DFT results

wurtzite AlN (P63mc), +3% uniaxial strain along [1-100]; PET-MAD-S 1.6 (machine-learned potential); mean κ_lat (T = 300 K): 247.3 W/m·K; κL (⊥ c, 300 K): 249.2 W/m·K; lattice thermal conductivity parallel to c (300 K): 243.4 W/m·K; average lattice thermal conductivity of the isotopically pure crystal at 300 K: 247.5 W/m·K; vs expt.: unstrained AlN (P63mc): thermal conductivity = 180 W/(m K) (ceramic, sintered), thermal conductivity = 170 W/(m K) (packaging ceramic)
RbN3 (#123); r²SCAN+D3(BJ); CBM effective mass: 0.63 m_e